{"compound": "NbV2Ru3", "space_group": "P4/mmm", "method": "r²SCAN", "elastic stiffness C11 [GPa]": 424, "elastic stiffness C12 [GPa]": 158, "elastic stiffness C13 [GPa]": 183, "elastic stiffness C33 [GPa]": 372, "elastic stiffness C44 [GPa]": 88.4, "elastic stiffness C66 [GPa]": 81.7}
{"compound": "Zr2Ir12Si7", "space_group": "P-3", "method": "r²SCAN", "resistivity–mean free path product along the worst axis [×10⁻¹⁶ Ω m²]": 117}
{"compound": "Ag2Mg(SeO3)2", "space_group": "C2/m", "method": "r2SCAN shifted to the HSE06 gap", "refractive index at 589 nm at 25° to the c axis": 1.98, "refractive index n_b at 589 nm": 2.12, "real part of the refractive index at 589 nm with the electric field 48° off the a axis": 2.23}
{"compound": "CaNi6Si4", "space_group": "P-6m2", "method": "r²SCAN", "heat of formation [eV atom⁻¹]": -0.6}
{"compound": "Y2PtZn3", "space_group": "Pmm2", "method": "r²SCAN", "B_0 [GPa]": 85}
{"compound": "TiNbWZn", "space_group": "P4mm", "method": "r²SCAN", "calculated band gap E_g [eV]": 0.0}
{"compound": "InGaNpCl6", "space_group": "P42nm", "method": "r2SCAN+U", "EFG tensor eigenvalue V_zz for In [×10²¹ V/m²]": 1.39, "EFG asymmetry parameter η at the In site": 0.79, "In quadrupolar coupling magnitude [MHz]": 26.0, "highest pure quadrupole resonance frequency of indium [MHz]": 4.10, "EFG tensor eigenvalue V_zz for Ga [×10²¹ V/m²]": 1.81, "EFG asymmetry parameter η at the Ga site": 0.84}
{"compound": "TiCrB2", "space_group": "Amm2", "method": "r²SCAN", "B–B nearest-neighbor distance [angstrom]": 1.77, "Cr–B nearest-neighbor distance [angstrom]": 2.21, "Ti–B nearest-neighbor distance [angstrom]": 2.27}
{"compound": "Sr2AlGe", "space_group": "Amm2", "method": "r²SCAN", "plasma frequency [eV]": 2.15, "Fermi-surface rms average of v_F [×10⁵ m/s]": 3.93, "product of electrical resistivity ρ and carrier mean free path λ [×10⁻¹⁶ Ω m²]": 43.0, "lowest plasma frequency ω_p [eV]": 0.88, "largest intraband plasma frequency [eV]": 3.25, "electrical resistivity times electron mean free path (ρ·λ) for transport along the best axis [×10⁻¹⁶ Ω m²]": 19.1}
{"compound": "PbPtPuO6", "space_group": "P-31c", "method": "r2SCAN shifted to the HSE06 gap", "direct-transition absorption onset at α = 1 × 10⁴ cm⁻¹ [eV]": 2.94, "calculated blueshift of the absorption onset from the bandgap [eV]": 0.06, "direct-transition absorption onset at α = 10 × 10⁴ cm⁻¹ [eV]": 3.73, "linear absorption coefficient (direct transitions, 589 nm) [per μm]": 0.00, "maximum theoretical PV efficiency for a 0.5-micrometer-thick absorber (direct absorption only) [%]": 2.9}
{"compound": "C12H38CuO14S8", "space_group": "P-1", "method": "r2SCAN+rVV10", "H–O nearest-neighbor distance [angstrom]": 1.01, "H–C nearest-neighbor distance [angstrom]": 1.09, "O–S nearest-neighbor distance [angstrom]": 1.44, "Cu–O nearest-neighbor distance [angstrom]": 1.96}
{"compound": "BaMn(SO4)2", "space_group": "P321", "method": "r2SCAN+U", "electron density-of-states effective mass [m₀]": 1.2, "effective density of states in the conduction band at 300 K [cm⁻³]": 3.4e+19, "energy separation to the next conduction band of the same spin [eV]": 0.28, "ΔE from CBM to opposite-spin CBM [eV]": 0.02, "hole effective mass m_h* [m₀]": 13, "m*_DOS,h [m₀]": 17}